DD-PBE0 on HSE06 geometries gives the (v_N + Mn_Ga) complex in GaN (charge +3, spin 2, about Cs symmetry, nucleus: Mn with 3 N at 1.88 to 1.91 Å, part of the defect and with the most spin) (remark: not checked against measurements) a CQ(⁵⁵Mn) of -108 MHz.